First-principles data

r2SCAN gives MnAg2Se3 (space group C2/c, No. 15) a plasma frequency ωp of 2.16 eV, a Fermi velocity vF (rms) of 3.22 ×10⁵ m/s, a ρ0 × λ of 37.8 ×10⁻¹⁶ Ω m², a lowest plasma frequency ωp of 1.02 eV, a highest plasma frequency ωp in any direction of 3.09 eV and a ρλ product along the best axis of 20.9 ×10⁻¹⁶ Ω m².
r2SCAN predicts that NiPd2Cu6 (space group C2/m) has a plasma frequency ωp of 5.23 eV, a Fermi velocity vF (rms) of 6.02 ×10⁵ m/s, a ρ0 × λ of 11.9 ×10⁻¹⁶ Ω m², a lowest plasma frequency ωp of 4.31 eV, a highest plasma frequency ωp in any direction of 6.03 eV and a ρλ product along the best axis of 9.69 ×10⁻¹⁶ Ω m².
r2SCAN predicts that ZnRuMo (space group I4mm, No. 107) has a plasma frequency ωp of 4.13 eV, a Fermi velocity vF (rms) of 4.46 ×10⁵ m/s, a ρ0 × λ of 13.1 ×10⁻¹⁶ Ω m², a lowest plasma frequency ωp of 3.35 eV, a highest plasma frequency ωp in any direction of 4.47 eV and a ρλ product along the best axis of 11.1 ×10⁻¹⁶ Ω m².
r2SCAN gives Cu4HfSc2Si4 (space group Immm, No. 71) a plasma frequency ωp of 3.21 eV, a Fermi velocity vF (rms) of 4.62 ×10⁵ m/s, a ρ0 × λ of 24.9 ×10⁻¹⁶ Ω m², a lowest plasma frequency ωp of 2.82 eV, a highest plasma frequency ωp in any direction of 3.54 eV and a ρλ product along the best axis of 21.3 ×10⁻¹⁶ Ω m².
r2SCAN gives PtRhLaP (space group P4/nmm, No. 129) a plasma frequency ωp of 3.50 eV, a Fermi velocity vF (rms) of 4.00 ×10⁵ m/s, a ρ0 × λ of 19.7 ×10⁻¹⁶ Ω m², a lowest plasma frequency ωp of 3.48 eV, a highest plasma frequency ωp in any direction of 3.54 eV and a ρλ product along the best axis of 18.1 ×10⁻¹⁶ Ω m².
r2SCAN gives In6La2Sr (space group P6/mmm, No. 191) a plasma frequency ωp of 3.97 eV, a Fermi velocity vF (rms) of 5.72 ×10⁵ m/s, a ρ0 × λ of 18.8 ×10⁻¹⁶ Ω m², a lowest plasma frequency ωp of 3.63 eV, a highest plasma frequency ωp in any direction of 4.57 eV and a ρλ product along the best axis of 13.7 ×10⁻¹⁶ Ω m².
r2SCAN predicts that VNiAs (space group Pnma) has a plasma frequency ωp of 0.89 eV, a Fermi velocity vF (rms) of 0.96 ×10⁵ m/s, a ρ0 × λ of 68.1 ×10⁻¹⁶ Ω m², a lowest plasma frequency ωp of 0.56 eV, a highest plasma frequency ωp in any direction of 1.11 eV and a ρλ product along the best axis of 45.7 ×10⁻¹⁶ Ω m².
r2SCAN gives SnIn8Ag2 (space group P-1, No. 2) a plasma frequency ωp of 6.02 eV, a Fermi velocity vF (rms) of 9.15 ×10⁵ m/s, a ρ0 × λ of 13.3 ×10⁻¹⁶ Ω m², a lowest plasma frequency ωp of 5.22 eV, a highest plasma frequency ωp in any direction of 6.83 eV and a ρλ product along the best axis of 11.2 ×10⁻¹⁶ Ω m².
r2SCAN gives PdCa2P3 (space group Fmmm, No. 69) a plasma frequency ωp of 3.39 eV, a Fermi velocity vF (rms) of 4.97 ×10⁵ m/s, a ρ0 × λ of 24.6 ×10⁻¹⁶ Ω m², a lowest plasma frequency ωp of 1.70 eV, a highest plasma frequency ωp in any direction of 5.31 eV and a ρλ product along the best axis of 10.9 ×10⁻¹⁶ Ω m².
r2SCAN gives AuAg3Sr (space group I4mm, No. 107) a plasma frequency ωp of 5.26 eV, a Fermi velocity vF (rms) of 7.79 ×10⁵ m/s, a ρ0 × λ of 15.4 ×10⁻¹⁶ Ω m², a lowest plasma frequency ωp of 4.86 eV, a highest plasma frequency ωp in any direction of 5.98 eV and a ρλ product along the best axis of 11.8 ×10⁻¹⁶ Ω m².
r2SCAN+rVV10 gives SnEuBr4 (space group R-3m, No. 166) a plasma frequency ωp of 0.40 eV, a Fermi velocity vF (rms) of 1.32 ×10⁵ m/s, a ρ0 × λ of 629 ×10⁻¹⁶ Ω m², a lowest plasma frequency ωp of 0.08 eV, a highest plasma frequency ωp in any direction of 0.49 eV and a ρλ product along the best axis of 427 ×10⁻¹⁶ Ω m².
r2SCAN predicts that YPt5Si2 (space group Immm) has a plasma frequency ωp of 3.56 eV, a Fermi velocity vF (rms) of 4.59 ×10⁵ m/s, a ρ0 × λ of 19.8 ×10⁻¹⁶ Ω m², a lowest plasma frequency ωp of 3.10 eV, a highest plasma frequency ωp in any direction of 3.90 eV and a ρλ product along the best axis of 14.7 ×10⁻¹⁶ Ω m².
r2SCAN predicts that AlYSr (space group Cmcm, No. 63) has a plasma frequency ωp of 2.66 eV, a Fermi velocity vF (rms) of 3.65 ×10⁵ m/s, a ρ0 × λ of 27.9 ×10⁻¹⁶ Ω m², a lowest plasma frequency ωp of 1.22 eV, a highest plasma frequency ωp in any direction of 3.33 eV and a ρλ product along the best axis of 17.5 ×10⁻¹⁶ Ω m².
r2SCAN gives Ru6V5Sc (space group Cmmm, No. 65) a plasma frequency ωp of 3.67 eV, a Fermi velocity vF (rms) of 3.45 ×10⁵ m/s, a ρ0 × λ of 14.6 ×10⁻¹⁶ Ω m², a lowest plasma frequency ωp of 3.41 eV, a highest plasma frequency ωp in any direction of 3.99 eV and a ρλ product along the best axis of 12.0 ×10⁻¹⁶ Ω m².
r2SCAN predicts that In3AgY2 (space group Fmmm, No. 69) has a plasma frequency ωp of 3.70 eV, a Fermi velocity vF (rms) of 5.03 ×10⁵ m/s, a ρ0 × λ of 19.3 ×10⁻¹⁶ Ω m², a lowest plasma frequency ωp of 3.47 eV, a highest plasma frequency ωp in any direction of 3.85 eV and a ρλ product along the best axis of 17.8 ×10⁻¹⁶ Ω m².
r2SCAN gives Ba2Au4In2Ga (space group I4/mmm) a plasma frequency ωp of 4.96 eV, a Fermi velocity vF (rms) of 7.73 ×10⁵ m/s, a ρ0 × λ of 16.6 ×10⁻¹⁶ Ω m², a lowest plasma frequency ωp of 4.83 eV, a highest plasma frequency ωp in any direction of 5.20 eV and a ρλ product along the best axis of 14.7 ×10⁻¹⁶ Ω m².